First-principles data

compound & symmetry & system & method & remark & result \\
\hline
bond scission in SiHCl2* yielding SiCl2* + H* on Si-terminated TiSi(210) (axes chosen so that b < c < a) & - & - & harmonic transition-state theory on RPBE//rev-vdW-DF2 & - & log10 of the forward rate constant in s⁻¹ at 200 °C 10.0; log10 of the forward rate constant in s⁻¹ at 300 °C 10.6; log10 of the forward rate constant in s⁻¹ at 400 °C 11.0; log10 of the site-normalized backward rate constant in s⁻¹ at unit coverages, 300 °C 12.3 \\
non-crystalline InGaZnO4 & - & O atom (bonded to 1 In, 1 Ga and 2 Zn; to 1 Ga and 2 Zn without the defect; 2.89 Å from the defect) at interstitial H (charge -1; as H on metal; nearest metals Zn at 1.7 Å, Ga at 1.8 Å, Zn at 2.7 Å, Ga at 2.9 Å and Zn at 3.0 Å) & LAK on r2SCAN geometries & such values missed their lab check; a learned potential made the glass; usually not the lowest form at this charge & ¹⁷O C_Q 1.96 MHz \\
Mg-doped antipolar orthorhombic Pbca HfO2 with 3.12% Mg on the cation sites and 1.56% charge-compensating O vacancies on the O sites & - & coherent with the (111) plane of the polar phase at 0% biaxial strain, in its own most stable orientation, one SQS supercell (Hf31MgO63) & GGA-PBEsol & not checked against measurements & shortest edge length of the pseudo-cubic unit cell 5.002 Å; intermediate axis length of the pseudocubic unit cell 5.054 Å; longest pseudocubic lattice parameter 5.223 Å \\
β-Si3N4(0001) surface with 6.0 OH groups and 6.0 NH groups per nm² & - & etch step (*N)2(*NH)SiF + HF(g) + NH3(g) → (*N)(*NH)SiF2 + *NH + NH3(g) (HF breaking the Si-N back bond (to *N), with NH3 as the proton's relay), 1.50 nm² slab model & HSE06-D3(BJ)//r2SCAN+rVV10 & one edge is a state of the slab's back; the surface is metastable, as it has a lower form & theoretical band gap of the thin slab before the reaction step, including surface states 4.99 eV; slab HOMO energy vs. vacuum before the reaction step -7.22 eV; position of the slab's lowest empty level prior to reaction, with the vacuum level set to zero -2.22 eV; theoretical gap between the highest occupied and lowest unoccupied levels of the thin slab, surface states included, after the step and loss of any gaseous product 5.02 eV; highest occupied eigenvalue of the reacted slab, referenced to the vacuum level, with no gas-phase products present -7.22 eV; vacuum-aligned lowest unoccupied level of the product slab, free of gaseous products -2.20 eV \\
Mg2BaGe2 & I4/mmm & DFT-r2SCAN optimised crystal structure & HSE & - & ρ₀λ product along a (constant mean free path approximation) 69.2 ×10⁻¹⁶ Ω m²; c-axis ρ₀λ figure of merit in the constant-mean-free-path approximation 73.9 ×10⁻¹⁶ Ω m²; ratio λ/⟨σ⟩ of mean free path to direction-averaged conductivity (constant λ) 70.7 ×10⁻¹⁶ Ω m² \\
TS2 (Si–N hydrolysis assisted by H2SO4, Si nitride model cluster Si(NH2)3-NHSiH3, aqueous phase) & - & 3 further explicit waters, etchant at 1 mol/L, its parts already together, associative path; at this point: H transfer & B3LYP-D4/C-PCM & - & r(Si–N_leaving) 1.724 Å; imaginary-mode frequency ν_i (magnitude) 683 cm⁻¹ \\
P21/c-Hf0.5Zr0.5O2 & - & coherent with the (111) plane of the polar phase at +2% biaxial strain, in its own most stable orientation, one SQS supercell (Hf16Zr16O64) & GGA-PBEsol & not checked against measurements & shortest edge length of the pseudo-cubic unit cell 4.942 Å; intermediate axis length of the pseudocubic unit cell 5.105 Å; longest pseudocubic lattice parameter 5.319 Å \\
the aqueous oxidation of the Si-Sn bond of SiH2(OH)-SnH3 (a cluster model of SiGeSn) by peracetic acid & - & 3 further explicit waters, etchant at 1 mol/L, multistep oxidation & B3LYP-D4/C-PCM & this method missed its lab check & ΔG(lower → upper point) at T = 25 °C using the barrier-determining pair from ωB97M-V 67.9 kJ mol⁻¹ \\
single H atom inserted into amorphous Ta36Si14N50 & - & in one cell, at the highest saddle of the easiest endless path, with nearby atoms Si 1.55, Ta 1.79, N 2.06 Å away, without zero-point energy & r²SCAN & not checked against measurements; a cell of the glass isn't fully settled; for H in metallic glasses such barriers are mostly above the measured ones; a learned potential made the glass & overall activation barrier per atom for permeation from H2 in the gas phase 1.10 eV; activation energy for diffusion 1.31 eV \\
free-standing (001) slab of tetragonal (P42/nmc) ZrO2 with 6 cation layers & - & planes indexed using lattice constants 3.6, 3.6, 5.2 Å, after adsorption of 2 HCl on each face of the 26 Å² cell & one-shot HSE06 on r2SCAN+rVV10 orbitals and geometries & not checked against measurements; sensitive to the arrangement of H; the k-mesh can miss a band edge & bulk-referenced electron affinity (average of the two surfaces) 4.14 eV \\
fourth intermediate in the aqueous cleavage of the Si-O bond of Si(NH2)2(OH)-OSiH3 (a cluster model of silicon oxynitride) by H3PO4 & - & 3 further explicit waters, etchant at 1 mol/L, associative path; at this point: adduct & B3LYP-D4/C-PCM & - & r(Si–O_leaving) 1.881 Å \\
monoclinic (P21/c) ZrO2 with Al on 12.5% of the cation sites and Nb on 12.5% of the cation sites & - & stress-free, one quasi-random Zr24Al4Nb4O64 cell & r²SCAN & - & mean static dielectric constant at fixed strain 21.2; lowest principal clamped static permittivity ε^S 17.4; middle principal static relative permittivity at fixed strain 21.8; highest principal static k value at fixed strain 24.3 \\
interstitial H near SiO2 on Si-strained Si0.75Ge0.25(001) & - & 0.9 Å from interface 2 inside Si0.75Ge0.25, charge-dependent bonding: 2 Si at +1, 1 Si at -1 & HISS & one site in one model; the same calculation in HSE06 missed its lab check & disproportionation energy U_eff for 2 D^q → D^(q+1) + D^(q−1), q = 0 -0.31 eV \\
polar o-phase (Pca21) HfO2 (001) film with 6 layers of metal ions and vacuum on both sides & - & polar axis along c, 1×2 supercell (52 Å²) with 2 OH⁻ adsorbed on the positive surface and 2 H⁺ on the negative surface, 2 La substituting for Hf and 1 oxygen vacancy, dopants in the outermost cation layer of the positive polar surface & LDA on r2SCAN+rVV10 geometries & not checked against measurements & solution energy E_sol of La from hexagonal La2O3, with release of monoclinic HfO2 -0.823 eV per La \\
gas-phase protolysis Mo(CH2CHCH2)Cp(CO)2 + HCl → MoCpCl(CO)2 + CH3CHCH2 & - & - & transition-state theory with Eckart tunneling on PBE0-D3(BJ)//ωB97X-D3(BJ) & the same calculation in ωB97M-V missed its lab check on rates & decadic logarithm of the reaction rate constant in cm³ per molecule per second at 100 °C in the high-pressure limit -26.3; decadic logarithm of the reaction rate constant in cm³ per molecule per second at 200 °C in the high-pressure limit -23.5; decadic logarithm of the reaction rate constant in cm³ per molecule per second at 300 °C in the high-pressure limit -21.7; decadic logarithm of the reaction rate constant in cm³ per molecule per second at 400 °C in the high-pressure limit -20.4 \\
gaseous MoO2Me & - & name: methyldioxomolybdenum & binary-encounter-Bethe (BEB) theory on Hartree-Fock orbitals with an ωB97M-V threshold & not checked against measurements; Hartree-Fock's electronic state may differ from DFT's & k_iz (Maxwellian, T_e = 2 eV) 1.6e-16 m³/s; k_iz (Maxwellian, T_e = 3 eV) 1.4e-15 m³/s; k_iz (Maxwellian, T_e = 5 eV) 9.9e-15 m³/s; k_iz (Maxwellian, T_e = 10 eV) 5.7e-14 m³/s \\
bixbyite In2O3 & Ia-3 & v_In, ground-state configuration in each charge state & r²SCAN & the supercell may bias an open shell's anisotropy; not checked against measurements & biaxial strain coefficient of the defect formation energy ((001) plane, tensile positive), lowest value over all orientations, charge state 0 -58 meV/%; max. slope of formation energy vs. (001) biaxial tensile strain across orientational variants of the defect, charge 0 11 meV/%; minimum ∂E_form/∂ε over orientations, uniaxial tension along [110] with lateral relaxation, charge state 0 -57 meV/%; maximum ∂E_form/∂ε over orientations, uniaxial tension along [110] with lateral relaxation, charge state 0 65 meV/% \\
scission of PF3* into PF2* and F* on the (011) face of PtSi terminated by Si (axes b < a < c) & - & - & RPBE//rev-vdW-DF2 & the reactant is unbound in this method, so this means little & activation energy (E_a) relative to the adsorbed reactant state 0.63 eV \\
α-cristobalite SiO2(101) with 4.9 single silanols per nm² & - & surface O atom (bonded to H and Si, and to Ta of the adsorbate; donating an H bond to O; level with the adsorbate-free surface's top heavy atom) beside intact adsorbed TaF5, coverage 0.61 per nm² & PBEsol ΔSCF on r2SCAN+rVV10 geometries & its lab check passed, but had no case like this & O 1s binding energy (referenced to the vacuum level of the adsorbate-free surface, calibrated to one measured line) 539.65 eV; O 1s CLS relative to the substrate component 1.71 eV \\
AlN(10-10), with one OH on each top Al and one H on each top N, after adsorbing 2.2 HF per nm² & - & 0.93 nm² cell & HSE06//r2SCAN+rVV10 & a rebuilt layer, which a real surface needn't reach; the starting surface has a lower form & surface-modification-induced change in vacuum level relative to the electrostatic potential at the slab center -0.86 eV \\
interstitial H at the coincidence interface of C54 TiSi2(001) with bcc Ta(110) & - & one solute atom per 1.18 nm², matched at 6:15 surface cells, rotated by 10.7°, Ta strained by 1.6% and 0.2%, with a the shortest axis and c the longest & GGA-PBEsol & not checked against measurements; an idealized interface, with no sites tried inside the Ta & segregation energy at the most stable site, relative to an interstitial site in bulk TiSi2 (negative = favourable) -0.86 eV \\
the gas-phase dissociation Si(vinyl)F → Si(vinyl) + F & - & - & r2SCAN-D4//ωB97X-D3(BJ) & not checked against measurements & 0 K bond dissociation energy 6.11 eV \\
HfO2 (amorphous, surface OH: 6.7 nm⁻²) & - & band of the bend of OH bonded to two Hf (the 2nd highest in wavenumber of 5 such; 2 modes per cell), A_cell = 1.2 nm² & GGA-PBEsol & such values missed their lab check in r2SCAN+rVV10; one small patch, and a learned potential made the glass & intensity-weighted average harmonic wavenumber 950 cm⁻¹ \\
single interstitial Cu atom in a-Al2SiO5 & - & net charge 0, mean of the cells & HSE06 on r2SCAN geometries & not checked against measurements; a learned potential made the glass; charge or spin leaves the guest in some cells; an electronic state is unsure & overall barrier to travel 10 Å from the most stable position 1.42 eV \\